Computed values

- CoRuSi (space group P4/nmm, #129): mBEEF (remark: doubtful) E_form -0.34 eV atom⁻¹
- Ni3PtLa2 (space group R-3m, #166): HSE06 electronic DOS in a window of about ±0.2 eV centered on the Fermi energy 0.382 states/eV per atom, G_Hill 34.75 GPa, VRH Young's modulus 94.82 GPa, elastic stiffness constant C11 168.0 GPa, elastic stiffness constant C12 92.21 GPa, elastic stiffness constant C13 91.53 GPa
- magnesium orthogermanate (Mg2GeO4) (space group C2/m, #12): PBEsol E_form -2.31 eV atom⁻¹
- MnNi14Sn (space group P4/mmm): HSE06 theoretical bandgap energy 0.00 eV
- Ag3Na3As2 (space group R-3m, #166): r2SCAN theoretical direct band gap 0.778 eV
- C6Al2Cl10N2S4 (space group P-1, #2), at a pressure of 2 GPa: rVV10 lowest zone-center optical phonon frequency (negative if imaginary) 36.36 cm^-1
- C16H4Cl4N4 (space group P-1, #2): r2SCAN+D3(BJ)-ATM (remark: doubtful) directionally averaged hole effective mass (harmonic mean) 1.308 mₑ
- HfSn3S6Se2 (space group P3m1), -1.5% biaxial strain in the (10-10) plane: HSE06+D3 theoretical bandgap energy 1.04 eV
- Ga3CoTi4 (space group Pmm2, #25), in the Zr4CoGa3 lattice: r2SCAN nearest-neighbor distance averaged over all atoms 2.595 Å, avg. NN distance at the Ti site (7 neighbors) 2.841 Å
- ZnCd3Se3Te (space group Pm, #6): HISS theoretical direct band gap 1.953 eV
- In2TeSe (space group P-3m1): rev-vdW-DF2 cell volume per atom 33.2 Å3/atom
- UBa2Na2O2S4 (space group P-1, #2), ε_biax = +4.5% in the (001) plane: r2SCAN static dielectric constant ε_0 12.0
- Pd12Ta (space group Im-3, #204): PET-OMat-S (machine-learned potential) longitudinal sound velocity v_l (polycrystalline) 4.211 km/s, transverse acoustic velocity v_T in polycrystalline form 1.792 km/s, Debye temperature from elastic constants 239.2 K
- AlNi4Zr5 (space group P4/m, #83), under uniaxial strain of +1.6% in the [110] direction: EAM (force field) strain energy 0.570 meV atom⁻¹, σ_uniaxial (tensile > 0) 0.679 GPa
- PdFeTi2Sb2 (space group I-42d, #122), at a pressure of 2.5 GPa: PBEsol cell volume per atom 17.5 Å3/atom
- Fe2AsI (space group R3m): PBEsol E_form 0.17 eV atom⁻¹
- Mo2CrNbC2N2 (space group P-3m1, #164): r2SCAN electronic DOS in a window of about ±0.4 eV centered on the Fermi energy 0.386 states/eV per atom
- Ru3Pd3Al5Ge (space group Cmm2): PBEsol cell volume per atom 13.6 Å3/atom
- Ga5CoFe4 (space group P4/mmm, #123): BEEF-vdW electronic DOS in a window of about ±0.2 eV centered on the Fermi energy 0.980 states/eV per atom, spin polarisation near the Fermi level -68.51 %, largest local spin magnetic moment μ_spin 0.760 μ_B
- MgCdGe (space group F-43m), +2.25% uniaxial strain along [111], other dimensions held: HISS (remark: doubtful: the result may have an error that comes from the set-up or the analysis) strain energy 4.831 meV atom⁻¹, σ_uniaxial (tensile > 0) 2.940 GPa
- V2Hf2O7 (space group C2/m): MS0 directionally averaged hole effective mass (harmonic mean) 3.494 mₑ, largest local spin magnetic moment μ_spin 1.872 μ_B
- Cu2AgFe (space group I-4m2, #119): EAM (force field) G_Hill 23.47 GPa, VRH Young's modulus 65.69 GPa, elastic stiffness constant C11 119.9 GPa, elastic stiffness constant C12 107.5 GPa, elastic stiffness constant C13 100.1 GPa, elastic stiffness constant C33 123.0 GPa
- MgGeAl2In2Te8 (space group Cm, #8): r2SCAN average first-shell bond length around the Te site 2.875 Å
- wurtzite zinc telluride (space group P6_3mc, #186): LDA directionally averaged hole effective mass (harmonic mean) 0.228 mₑ; vs experiment: ZnTe (F-43m): hole mass 0.6 m_e (300 K)
- La2NOCl (space group P3m1, #156): PBEsol G_Hill 33.28 GPa, VRH Young's modulus 86.57 GPa, elastic stiffness constant C11 139.0 GPa, elastic stiffness constant C12 79.96 GPa, elastic stiffness constant C13 40.61 GPa
- ordered Sr0.25Ca0.75Cu (space group P3m1, #156): r2SCAN+rVV10 E_form -0.07 eV atom⁻¹
- AlFe3Ge2 (space group P6/mmm, #191): LDA (remark: doubtful: it includes the strain energy of another functional's geometry) E_form -0.25 eV atom⁻¹
- Ni5PdB2 (space group Immm, #71): HSE06 theoretical bandgap energy 0.00 eV
- Pb2KRbSb2 (space group P3m1, #156): r2SCAN+SOC E_form -0.43 eV atom⁻¹
- In4Al3P5Bi2 (space group R3m, #160): PET-MAD-S 1.6 (machine-learned potential) (remark: without LO-TO splitting) highest Γ-point phonon frequency 322 cm^-1
- GaIn3NAs3 (space group R3m, #160), at a pressure of 4 GPa: PET-MAD-S 1.6 (machine-learned potential) cell volume per atom 22.7 Å3/atom
- Zn2Pb2SeTe3 (space group P-4m2, #115), in the Cd2Zn2SeTe3 lattice: r2SCAN median energy of optical excitations 3.723 eV